compound	space group	case	method	remark	result
Al₄Pt₃Rh	R3	point defect V(Rh)×, 32-atom cell	r2SCAN meta-GGA	-	average displacement of first-nearest-neighbor atoms away from the defect site 0.007 Å; largest atomic shift in the host crystal 0.084 Å
PdZrMg	P31m	-	r²SCAN+D3(BJ)+SOC	doubtful: the average over energy may be far from the value at the Fermi level itself, and can even change the other way	mean density of states in a window of roughly ±0.4 eV centred on E_F 0.791 states/eV per atom
molybdenum(IV) bromide	C2/m	-	PBEsol+DMFT	-	maximum long-time d-shell magnetic moment in the paramagnetic phase 0.817 Bohr magnetons; max. instantaneous d moment 1.885 Bohr magnetons; quasiparticle mass enhancement 1/Z 1.683
MnCuRbS₂	I4̄m2	-	GGA-PBEsol	-	largest local magnetic moment (spin contribution) 4.047 Bohr magnetons
AlGa₃N₂P₂	P1	-	GGA-PBEsol	doubtful: it relaxed to a cell whose proportions differ from the given one's by over 8%	atomic volume 15.2 Å³ per atom
ScVB4	-	(11-20) film, about 8 Å thick, with Lu for the outermost Sc	GGA-PBEsol	-	work function φ 4.29 eV
(0001) rhombohedral europium oxide fluoride surface	-	6.4 Å film	r2SCAN meta-GGA	-	electron affinity χ 5.72 eV
(110) ZnAu₃Y₄ surface	P4/mmm	12.6 Å film	r²SCAN+SOC	-	work function φ 3.42 eV